Simulation summary

Q: What does r²SCAN-D4//ωB97X-D3(BJ) give for gaseous ZrF(NMe2)2⁻ (singlet, anion of: bis(dimethylamido)fluorozirconium)?
A: The electronic energy of the triplet relative to the singlet is 0.38 eV.

Task: estimate the optB88-vdW//rev-vdW-DF2 result for the reaction Rh(C2H4)2Cp(g) + 9 NH3(g) → Rh(s) + 9 HCN(g) + 31/2 H2(g) (remark: this method missed its lab check, putting depositions too far uphill).
Answer: electronic reaction energy 17.51 eV, reaction free energy with each gas at 1 bar (200 °C) 4.87 eV, reaction free energy with each gas at 1 bar (300 °C) 2.96 eV and reaction free energy with each gas at 1 bar (400 °C) 1.02 eV

Task: estimate the PBEsol on HSE06 geometries result for an As_Hf center in m-HfO2 (charge 0, spin 1/2, about C1 symmetry, nucleus: O with 3 Hf at 2.12 to 2.19 Å, 2.46 Å from the atom with the most spin) (remark: this charge is never the stable one).
Answer: isotropic ¹⁷O hyperfine coupling a -46.3 MHz, axial ¹⁷O hyperfine coupling b (A∥ = a + 2b) -19.6 MHz, quadrupole coupling eQVzz/h of ¹⁷O -1.85 MHz and net spin on the atom (in its Voronoi cell) 0.131 electrons

Task: estimate the r²SCAN + defect scattering theory result for Cl on Al's site in Ni2Al3 [P-3m1] (the 1a Al site) (remark: not checked against measurements).
Answer: residual resistivity in the dilute limit (averaged over directions) 20.3 μΩ cm per at.%, residual resistivity in the dilute limit (along a) 14.6 μΩ cm per at.% and residual resistivity in the dilute limit (along c) 31.9 μΩ cm per at.%